Q: What does HSE06 give for WTi2SiC4 in P3m1 (remark: doubtful: it includes the strain energy of another functional's geometry)?
A: The energy of formation is 0.0 eV per atom.